DFT results

1. Cu6 Ga6 Y1 (No. 71): r2SCAN volume 14.3 Å³ per atom